Simulation summary

[r2SCAN meta-GGA] Ag4Mo2O9 [#2]: magnetisation = 0.018 T, spin polarisation at Fermi level = -12 %
[r2SCAN+U] Co2(PO4)Cl [#15]: elastic constant (C44) = 41.6 GPa, elastic constant (C55) = 43.5 GPa, elastic constant (C66) = 39.2 GPa, elastic constant (C15) = -8.7 GPa, elastic constant (C25) = -13.7 GPa, elastic constant (C35) = -8.8 GPa
[r2SCAN meta-GGA] Au2PtIn [I-4m2]: permittivity at 633 nm (ε1) = -1.5, permittivity at 633 nm (ε2) = 14
[r2SCAN meta-GGA] BaMgF6 [#12]: formation energy = -2.94 eV per atom